G₀W₀@r2SCAN + r2SCAN relaxation energies run on zircon-type HfO4Si, As interstitial defect (As_{i}) (remark: a lower state may be missing; a charge may not be stable; an unsure finite-size correction; the carriers may be the host's own; the host's gap may be too narrow; the carriers probably lie mostly on the host's atoms; not converged with the cell's size; not checked against measurements) finished: (3−/5−) thermodynamic transition level above the valence band edge = 7.77 eV
r2SCAN run on extra Y atom in fluorosilicate glass (SiOF) with 7% F, charge q = +1, average of all cells (remark: the glass is a bond-switching model; charge or spin leaves the guest in some cells; an electronic state is unsure) finished: Bader charge of Y at the transition state of migration = 2.13 e, M_tot at the migration TS = 0.0 Bohr magnetons, shortest interatomic distance to Y at the migration transition state = 2.06 Å, transition-state strain energy of the glass matrix for migration = 8.13 eV